We ran RPBE//rev-vdW-DF2 on Al(hfac)(CH3)2 adsorbed on Rh(111) (hfac: hexafluoroacetylacetonate) (remark: the same calculation in rev-vdW-DF2 missed its lab check; a bond is so stretched that an adsorbate may be little more than its pieces; some starts fell apart, so it may be short-lived) and found that its energy of adsorption (negative = exothermic) is 0.30 eV and its formation energy relative to Al(s), CH4(g), H2O(g), HF(g) and H2(g) is 11.34 eV. When CF2 on the (101) surface of α-cristobalite SiO2 carrying 4.9 F atoms per nm² (coverage 0.61 per nm², intact) is calculated with rev-vdW-DF2//r2SCAN+rVV10 (remark: not checked against measurements; at best metastable, as a reacted form is lower in r2SCAN+rVV10), the adsorption energy, defined as E(adsorbate/surface) − E(surface) − E(free adsorbate) is -0.19 eV. We ran RPBE//rev-vdW-DF2 on CH2CNH* on Si-terminated IrSi(011) (setting with b < a < c) (remark: the same calculation in rev-vdW-DF2 missed its lab check) and found that its energy of adsorption (negative = exothermic) is -1.64 eV and its formation energy (gas-phase references: CH4, NH3, H2) is 2.79 eV. When SiMe2(NMe2)2 adsorbed on hydroxylated α-Al2O3(0001), with 15.3 bridging OH per nm² (coverage 0.73 per nm², intact) is calculated with RPBE-D3//r2SCAN+rVV10 (remark: not checked against measurements), the adsorption energy, defined as E(adsorbate/surface) − E(surface) − E(free adsorbate) is -0.89 eV.